DFT results

- PtSTe(11-20) surface (P3m1), thickness t = 9.6 Å: DFT (PBEsol) surface energy γ 1.0 J/m^2
- Al2Co(11-20) surface (P-3m1), thickness t = 4.1 Å: MACE-MPA-0 (machine-learned potential) surface energy γ 1.6 J/m^2
- As2BeGe(11-20) surface (R3m), thickness t = 7.6 Å: WC (remark: doubtful: it includes the strain energy of another functional's geometry) surface energy γ 0.9 J/m^2
- BaHg(110) surface (Pm-3m), thickness t = 17.3 Å: PW91 (remark: doubtful: it includes the strain energy of another functional's geometry) surface energy γ 0.4 J/m^2
- CoFe3NiPd(010) surface (Cm), thickness t = 7.2 Å: DFT (r2SCAN) (remark: doubtful: it includes the strain energy of another functional's geometry) surface energy γ 2.3 J/m^2
- AsPTa2(010) surface (Imm2), thickness t = 6.8 Å: DFT (PBEsol) (remark: doubtful: it includes the strain energy of another functional's geometry) surface energy γ 2.7 J/m^2
- NiPtSi2(010) surface (Pmc21), thickness t = 17.6 Å: DFT (PBE) surface energy γ 2.0 J/m^2
- yttrium hexaboride(111) surface (Pm-3m), thickness t = 4.7 Å: DFT (PBEsol) (remark: doubtful: it includes the strain energy of another functional's geometry) surface energy γ 1.8 J/m^2